Calculated properties

According to optPBE-vdW, RuAlCl<sub>6</sub> in R-3m, No. 166 (remark: not the ground state) has a maximum local spin moment of 0.769 Bohr magnetons. According to optB86b-vdW+SOC, Mn<sub>2</sub>CoAl in F-43m, No. 216 (biaxially strained by -3% in the (110) plane) (remark: doubtful) has a maximum local spin moment of 2.717 Bohr magnetons and a maximum on-site orbital magnetic moment (absolute value) of 0.043 Bohr magnetons. At the HSE level, Cs<sub>2</sub>MoOBr<sub>5</sub> in I4mm, No. 107 (in the Cs<sub>2</sub>MoOCl<sub>5</sub> lattice) shows a maximum local spin moment of 0.477 Bohr magnetons. According to HSE, MgCuF<sub>4</sub> in P2<sub>1</sub>/c, No. 14 has a maximum local spin moment of 0.846 Bohr magnetons. At the TASK level, CaFeOS in P2<sub>1</sub>, No. 4 shows a maximum local spin moment of 3.553 Bohr magnetons. At the HISS level, TiMoS<sub>3</sub>Te in P3m1, No. 156 shows a maximum local spin moment of 0.025 Bohr magnetons. At the HSE level, ilmenite NiTiO3 in R-3 (+4.5% uniaxial strain along [1-100], other dimensions held) (remark: not the ground state) shows a maximum local spin moment of 1.751 Bohr magnetons, an energy relative to the unstrained structure of 21.26 meV/atom and a tension-positive uniaxial stress of 14.51 GPa. Measurements on unstrained NiTiO3 (trigonal, R-3) find an ordered moment of 2.2 μB (for Ni, 4.2 K). At the GGA-PBEsol level, Ba2IrZnO6 in Fm-3m (-1% biaxial strain in the (001) plane) (remark: not the ground state) shows a maximum local spin moment of 1.081 Bohr magnetons, an energy relative to the unstrained structure of 1.529 meV/atom and an average in-plane stress (tensile positive) of -1.942 GPa.